[DFT-r2SCAN] CuAuZn6 (P-1, no. 2): resistivity times mean free path along worst axis = 11.8 ×10⁻¹⁶ Ω m²
[DFT-r2SCAN] Cr2As (P-62m): unscreened plasma energy of free electrons = 2.99 eV, least unscreened plasma energy over polarisations = 1.57 eV, lowest plasmon = 19.68 eV, sunlight absorbed by an opaque piece = 52 %, daylight through a 10 nm film = 29 %, width of hyperbolic range = 0.14 eV
[DFT-r2SCAN] Hf2Ru3Ir3 (Pmmm, no. 47): permittivity at 633 nm (ε1) = -11, permittivity at 633 nm (ε2) = 23
[r2SCAN+rVV10] Y2SbTe (R-3m, no. 166): volume = 29.3 Å³ per atom
[DFT-r2SCAN] Cu5AuZn7 (Imm2, no. 44): mean Bader basin volume (Cu) = 12.5 Å³, mean Bader basin volume (Au) = 21.3 Å³, mean Bader basin volume (Zn) = 13.2 Å³
[DFT-r2SCAN] ScPd5In4 (P4/mmm, no. 123): width of hyperbolic range = 0.00 eV, mean interband ε2 from 800 to 2500 nm = 23
[DFT-r2SCAN] Ag2AlBO4 (I-4): distance to the next valence band = 0.14 eV
[r2SCAN+U] Ba2La2Mn4O11 (Cmmm, no. 65): elastic constant (C11) = 238 GPa, elastic constant (C12) = 74.8 GPa, elastic constant (C13) = 111 GPa, elastic constant (C22) = 250 GPa, elastic constant (C23) = 92.0 GPa, elastic constant (C33) = 283 GPa
[r2SCAN+rVV10] LaAcTh2As4 (P2/m): band centre from the Fermi level (filled shells, As 4p) = -2.82 eV
[DFT-r2SCAN] La6MgGa (I4/mmm, no. 139): bulk modulus = 31 GPa
[r2SCAN+rVV10] panichiite (ammonium hexachlorostannate): electrons per atom (filled shells, Sn 5p) = 1.1, band centre from the valence band top (filled shells, Sn 5p) = -3.07 eV, electrons per atom (filled shells, Cl 3p) = 5.5, band centre from the valence band top (filled shells, Cl 3p) = -1.25 eV
[r2SCAN+rVV10] ordered NaSn0.5Ge0.5P (P3m1, no. 156): electron mass (in the ab plane) = 0.25 m_e, electron mass (along c) = 0.58 m_e